Computed values

We ran DFT (PBEsol) on Co3Cu2In intermetallic (space group C2/m) and found that its average of the 12 shortest interatomic distances from the In site is 2.630 Å. When CoIn4Ni8 intermetallic (space group C2/m) is calculated with DFT (PBEsol), the average of the 12 shortest interatomic distances from the In site is 2.673 Å.